CsNaHgTe₂ [I-4m2], neutral antisite Na on the Hg sublattice (NaHg), 45-atom simulation cell, with respect to the elemental phases / HSE06 hybrid DFT (remark: doubtful: it includes the strain energy of another functional's geometry) / formation energy -0.09 eV